First-principles data

compound; space group; theory; remark; energy difference ΔE with respect to the Cm phase [meV atom⁻¹]
tungsten mononitride (WN); Pnma, #62; HISS; doubtful: it includes the strain energy of another functional's geometry; 193.9